Nb-Ru-Ir compound NbRuIr2 in P4/mmm, no. 123 by r2SCAN (remark: doubtful: differences from other cells or methods may come from unequal k-meshes, smearings or other settings) -> polycrystalline shear modulus in the Voigt-Reuss-Hill approximation 188.9 GPa, Young's modulus E in the Hill approximation 474.6 GPa, elastic tensor component C11 487.0 GPa, elastic tensor component C12 244.6 GPa, elastic tensor component C13 238.2 GPa, elastic tensor component C33 503.5 GPa
Cd4Mg3S2Se5 in R3m, no. 160, biaxial ε∥ = +1.2%, (11-20) plane by HSE06 -> unit cell dimension c 67.96 Å, crystallographic density Dx 5.438 g/cm³, average nearest-neighbor distance ⟨dNN⟩ 2.748 Å, shortest S–neighbor distance in the first coordination shell 2.661 Å, maximum distance from S to its first-shell neighbors 2.800 Å, (11-20) out-of-plane strain -0.799 %
Ta-Rh-Al compound TaRh2Al5 in I4/mmm, no. 139 by PBEsol -> bulk modulus B0 160 GPa
Ta-V compound Ta4V5 in I4/mmm, no. 139, same cell size and shape as Ta4Nb5 by PET-OMAD-S (machine-learned potential) -> bulk modulus B0 108 GPa
Fe-Zn compound FeZn in P4/mmm, no. 123 by r2SCAN -> cell volume per atom 12.5 A^3/atom
tin zinc nitride (Sn2ZnN) in P63/mmc, no. 194, same cell size and shape as Ti2ZnN by PBEsol -> bulk modulus B0 310 GPa
tantalum gallium silicide (Ta6GaSi) in P-6m2, no. 187 by r2SCAN -> crystallographic density Dx 14.38 g/cm³, average nearest-neighbor distance ⟨dNN⟩ 2.834 Å, a 5.730 Å, unit cell dimension c 4.808 Å, mean distance between the tantalum site and the 12 closest atoms 2.890 Å
Ta-Mn-In compound TaMn2In in P4/mmm, no. 123, FM ordering by PBEsol+SOC -> average DOS within approximately ±0.4 eV of the Fermi level 0.945 states/eV per atom, maximum spin magnetic moment on a single atom 1.593 Bohr magnetons, magnitude of the largest atomic orbital magnetic moment 0.030 Bohr magnetons